Simulation summary

crystal  case  functional  remark  log10 k (k in s⁻¹) at 25 °C, starting from the adsorbed state  log10 k (k in s⁻¹) at 250 °C, starting from the adsorbed state  log10 k (k in s⁻¹) at 600 °C, starting from the adsorbed state
Si(100)-(2×1), with one Cl on each dimer atom  etch step (*Si)SiCl3 + Cl(g) → *Si• + SiCl4(g) (Cl• breaking the last Si-Si back bond; once the site has reacted with 2 Cl2), 1.18 nm² cell  transition-state theory on rev-vdW-DF2//r2SCAN+rVV10  r2SCAN+rVV10 missed its lab check on barriers; includes the strain of a crowded layer; semilocal DFT tends to lower or remove radicals' barriers  6.8  9.2  10.5